Crystal  Symmetry  Case  Theory  Remark  Surface energy [J/m2]
BeP2  C2/c  (001) surface, 3.7 Å film  DFT-HSE06  -  1.47
TaNbWSi6  Fmm2  (100) surface, 9.2 Å film  optB88-vdW  doubtful: it includes the strain energy of another functional's geometry  2.16
RhAl6Ge2  P-62m  (10-10)-oriented surface, slab thickness = 5.8 Å  DFT-r2SCAN  -  0.77
RbAuS2  Cmcm  (100)-oriented surface, slab thickness = 8.5 Å  DFT-PBEsol  -  0.18
Ta3S4  P63/m  (0001) surface, 8.3 Å film  DFT-r2SCAN  -  1.18
Pd7ZnSb2As2  I4/mmm  (001)-oriented surface, slab thickness = 14.9 Å  GAM  doubtful: it includes the strain energy of another functional's geometry  0.65
FeCr2S4  C2/m  (001)-oriented surface, slab thickness = 5.1 Å  DFT-PBEsol  -  1.64
CrGeO4  I4_1md  (110)-oriented surface, slab thickness = 8.8 Å  BEEF-vdW  doubtful: it includes the strain energy of another functional's geometry  0.95
La3GaO  P4/mmm  (110)-oriented surface, slab thickness = 10.7 Å  MACE-MPA-0 (machine-learned potential)  -  0.68
CaGeSeO6  P312  (11-20) surface, 9.8 Å film  DFT-r2SCAN  -  1.09
TaPt3Ni  C2/c  (001)-oriented surface, slab thickness = 8.9 Å  DFT-HSE06  doubtful: it includes the strain energy of another functional's geometry  2.17
BaInP  Pnma  (100)-oriented surface, slab thickness = 11.4 Å  DFT-PBEsol  -  0.82